With DFT-r2SCAN, we obtain for NiFe2GaTe2 (P63/mmc) a shear elastic modulus of 18 GPa and a Young modulus of 47 GPa.

Calculations on PbBiSbTe (R3m) (temperature: 300, bands: hse06, doping: 19) with Boltzmann transport in two models of scattering (r²SCAN's bands fitted to HSE06's, with spin-orbit coupling) yield a two-signed Seebeck coefficient at room temperature of 29 uV/K.

With r²SCAN with the gap of HSE06, with independent particles, we obtain for Ge2As2S7 (Pc) a film k at 193 nm of 1.24 and a n (film, λ = 193 nm) of 2.19.

With DFT-r2SCAN, we obtain for Mg2ZrAlB8 (P2/m) a calculated band-gap energy of 0.00 eV.

With DFT-r2SCAN, we obtain for L21 Ni2NbAl (111) (NSP calculation) a surface energy σ of 2.22 J/m2.

With ensemble Monte Carlo (on r²SCAN's valleys corrected by HSE06), we obtain for chalcopyrite MgSnP2 (bands: hse06, direction: fastest, kelvin: 600, field: 100, length: 50) a 600 K electron v_avg from x = 0 to 50 nm under an applied field of 100 kV/cm of 0.52 10⁷ cm/s and a MC-simulated electron mobility μn along the applied field at T = 600 K of 380 cm² V⁻¹ s⁻¹.

Calculations on La4As3 (I-43d) with r²SCAN+rVV10 yield a volume of 27.6 A^3/atom.

With DFT-r2SCAN, we obtain for Ta3Nb6H5O7 (P4/mmm) a total magnetic moment per atom of 0.00 Bohr magnetons per atom.

Calculations on Rh2SiSe3 (Pm) with r²SCAN+rVV10 yield a mass density of 7.27 g/cm³, a decomposition energy (negative if stable) of 25 meV/atom, an E_coh of 4.67 eV/atom and a Fermi-level density of states of 0.19 per eV per atom.

With r²SCAN+rVV10, we obtain for Zn3Ga4Hf8N8S2Cl4 (P-3) a mass density of 7.59 g/cm³, an E_coh of 5.70 eV/atom and a Fermi-level density of states of 0.112 per eV per atom.

Calculations on ZnSb2O4 (P42/mbc) (gap: G0W0, wavelength: 193, period: 100, width: 30, height: 150) with Meep, on r²SCAN+rVV10 with the gap of G₀W₀@r²SCAN yield an extinction ratio of the wire-grid polariser at a wavelength of 193 nm of 39.9 dB and a TM transmittance of the wire-grid polarizer at 193 nm of 26 %.

Calculations on HfTiTaNb3O8N4 (P21) with DFT-HSE06 yield a formation energy of -2.38 eV/atom.

With DFT-r2SCAN, we obtain for Ca2TaNbO4F2 (Pbcm) a total magnetic moment per atom of 0.00 Bohr magnetons per atom.

Calculations on V2O5 (C2/m) (wavelength: 248, thickness: 2000, diameter: 80, bias: 5, gap: HSE06, bands: semilocal) with HSE06, without spin-orbit coupling yield a calculated photodiode Eg of 3.54 eV.

Calculations on V2SiO4 (Pmma) with r²SCAN+U (remark: without scattering by spins) yield a κL along a at room temperature (BTE, r2SCAN+U) of 26.37 W/m·K, a κ_lat,b (300 K, BTE, r²SCAN+U) of 23.86 W/m·K, a κL along c at room temperature (r2SCAN+U, phonon BTE) of 23.76 W/m·K, a phonon thermal conductivity κph in the direction where it is highest, from the Boltzmann equation with r2SCAN+U at room temperature of 26.37 W/m·K and a r2SCAN+U BTE mean phonon thermal conductivity at room temperature neglecting phonon-isotope scattering of 24.87 W/m·K.

Calculations on PbSb4Te4 (P-3m1) with DFT-r2SCAN yield a total magnetic moment per atom of 0.00 Bohr magnetons per atom.

With DFT-r2SCAN, we obtain for ordered RaHf0.5Ti0.5O3 (211) (Fm-3m) a surface energy σ of 1.05 J/m2.

Calculations on CaPbSnTe3 (I4mm) with r²SCAN+rVV10 yield a calculated band-gap energy of 0.89 eV.

Calculations on K2ZrO3 (Cmc21) with DFT-r2SCAN yield a total magnetic moment per atom of 0.00 Bohr magnetons per atom.

With HSE06 with spin-orbit coupling, we obtain for Mg2HgSe3 (Cc) an offset of the lowest direct bandgap above the fundamental bandgap (HSE06 hybrid functional with spin–orbit interaction) of 0.00 eV and a SOC-induced band gap narrowing (HSE06) of 0.11 eV.

Calculations on Ge2B2O7 (C2/m) with DFT-HSE06 yield a calculated minimum direct band gap of 5.02 eV, a calculated fundamental gap including spin–orbit effects of 4.80 eV, a mass density of 5.00 g/cm³ and a decomposition energy (negative if stable) of 152 meV/atom.

With r²SCAN+U, we obtain for K3CuO2 (Ibam) a volume of 19.7 A^3/atom.

With r²SCAN+rVV10, we obtain for In2BrCl2 (P4/mmm) a formation energy of -0.95 eV/atom.

With DFT-r2SCAN, we obtain for Lu5YN6 (C2/m) (temperature: 300, grain: 50) a r2SCAN Boltzmann-transport lattice thermal conductivity κl along the best-conducting direction at room temperature of 15.43 W/m·K, an isotopically pure average lattice thermal conductivity at room temperature (r2SCAN, BTE) of 14.67 W/m·K, a 4-phonon to total scattering rate ratio for heat-carrying modes (phonon BTE, r2SCAN, 300 K) of 9.0 %, a Λ50 at room temperature (phonon BTE, r2SCAN) of 80.5 nm, a phononic thermal conductivity κph parallel to the crystallographic a axis at room temperature from the BTE at the r2SCAN level of 15.41 W/m·K and a r2SCAN lattice thermal conductivity κL in the b direction at room temperature from the phonon Boltzmann equation of 13.56 W/m·K.